DFT results

harmonic transition-state theory on RPBE//rev-vdW-DF2 run on decomposition of adsorbed Hf(NH)Cl3 to adsorbed HfCl3 and adsorbed NH on Hf/N-terminated HfN(100) (remark: only an estimate, as no saddle converged) finished: base-10 logarithm of the forward reaction rate constant in s⁻¹ at 200 °C = -13.8, base-10 logarithm of the forward reaction rate constant in s⁻¹ at 300 °C = -9.2, base-10 logarithm of the forward reaction rate constant in s⁻¹ at 400 °C = -6.0
LAK on r2SCAN geometries run on amorphous Ga2O3, O atom (bonded to 3 Ga; 3.65 Å from the defect) at an O vacancy (charge +2; the missing O was bonded to 3 Ga; nearest metals Ga at 1.9 Å, Ga at 2.1 Å, Ga at 2.3 Å, Ga at 3.0 Å and Ga at 3.1 Å) (remark: such values missed their lab check; a learned potential made the glass; includes a lasting rearrangement of the glass) finished: ¹⁷O quadrupole coupling C_Q (eQV_zz/h) = 4.87 MHz
r2SCAN+rVV10 run on one Au atom on free-standing monolayer 1H-MoS2 with one Mo vacancy, at its deepest site finished: vertical distance from the sheet midplane = 0.01 Å, QTAIM charge of Au = 0.32 e, Hirshfeld magnetic moment of Au = 0.10 μB, net magnetic moment (spin) = 1 μB, r_min(Au–S) = 2.35 Å, r_min(Au–Mo) = 2.83 Å
transition-state theory on optB88-vdW//r2SCAN+rVV10 run on β-phase Si3N4(0001) covered by 6.0 OH and 6.0 NH per nm², bis(dimethylamino)dimethylsilane adsorbed, 1.50 nm² cell (remark: not checked against measurements; the slab has a lower form) finished: Arrhenius activation energy for molecular desorption (250 °C) = 1.06 eV, log10 of the molecular desorption rate constant in s⁻¹ at 150 °C = 5.5, log10 of the molecular desorption rate constant in s⁻¹ at 250 °C = 8.0, log10 of the molecular desorption rate constant in s⁻¹ at 350 °C = 9.6, log10 of the molecular desorption rate constant in s⁻¹ at 450 °C = 10.8